Computed values

[r2SCAN+rVV10] iodine-passivated Si(100)-2×1 surface with one iodine atom on each dimer atom, etch step (*Si)2(*SiI)SiI + H2O(g) → (*Si)2SiI(OH) + *SiHI (H2O breaking the Si-Si dimer bond), lateral cell size: 1.18 nm² (remark: includes the strain of a crowded layer): change in the cell's outward dipole (at the transition state, from the surface before the step) = 0.07 e Å, Hirshfeld charge of the reacting O atom (at the transition state) = -0.18 e, Hirshfeld charge of the reacting H atom (at the transition state) = 0.02 e, change in the cell's outward dipole (with the products adsorbed, from the surface before the step) = 0.08 e Å